Computed values

We ran r2SCAN meta-GGA on rhombohedral ordered ZnSe0.5S0.5 (R3m) and found that its average vibrational frequency of the zinc atoms is 148 cm^-1, its average vibrational frequency of the selenium atoms is 168 cm^-1 and its average vibrational frequency of the sulfur atoms is 264 cm^-1.
When monoclinic Na2In2SiS6 (Cc) is calculated with r2SCAN meta-GGA, the maximum longitudinal piezoelectric coefficient e33* is 0.29 C/m², the effective d33 along the optimum direction is 16.1 pC/N, the largest shear piezoelectric strain coefficient is 26.7 pC/N, the hydrostatic d coefficient magnitude is 3.2 pC/N, the largest longitudinal piezoelectric voltage constant is 201 mV m/N and the highest thickness coupling coefficient k_t² is 3.0 %.
We ran r2SCAN meta-GGA on cubic Ba2RhNbO6 (Fm-3m) and found that its cell volume per atom is 13 Å³ per atom.
We ran r²SCAN and r²SCAN+rVV10 on orthorhombic niobium oxide trifluoride (NbOF3) (Cmcm) and found that its low-frequency dielectric constant is 61.